ScMnSi [P4/nmm]
functional: DFT-LDA
net magnetization: 0.68 Bohr magnetons per atom

Ca$_{3}$Pd$_{7}$Ag$_{2}$ [C2/m], neutral Pd vacancy (6-fold site), 36-atom cell
functional: r2SCAN meta-GGA
mean outward relaxation of the nearest neighbours around the defect: -0.058 Å
largest host-atom relaxation distance: 0.064 Å

antifluorite Mg2Ge [Fm-3m], Cl substituting for Ge, 1 in 16
functional: DFT-LDA
energy of substitution: 0.21 eV

CuCNS [P6$_{3}$mc], I substitutional on S, 1 in 8
functional: DFT-LDA
total magnetization of the cell: 1 Bohr magnetons
largest on-site spin moment: 0.533 Bohr magnetons

AcPtI, ultrathin sheet
functional: rMGGAC
electron affinity: 3.88 eV

Y$_{2}$RhAl$_{4}$Ge$_{2}$ [I4/mmm]
functional: DFT (PBEsol)
N(E) within ~0.2 eV of E$_{F}$: 0.284 states/eV per atom
G$_{VRH}$: 60.42 GPa
modulus of elasticity (Hill average): 150.3 GPa
elastic constant C$_{11}$: 184.2 GPa
elastic constant C$_{12}$: 49.17 GPa
elastic constant C$_{13}$: 52.65 GPa

Cd$_{3}$Hg$_{2}$S$_{4}$Se [I-4m2], (100) face, 6.3 Å film
functional: r2SCAN meta-GGA
electron affinity: 4.32 eV

KTaO3 [Pm-3m], Ru substituting for Ta, 1 in 8
functional: DFT (PBEsol)
theoretical gap between the highest occupied and lowest unoccupied levels: 0.310 eV